Calculated properties

## In vacancy with added H near the amorphous HfO2/amorphous In2O3 interface, depth in a-In2O3 = 3.0 Å, relative to interface 1
HISS results
remark: one site in one model; a metastable level in HSE06; includes a wider rearrangement of the stack; its depth differs with its charge; the same calculation in HSE06 missed its lab check
defect level (+1/0) above E_V of a-In2O3: 1.09 eV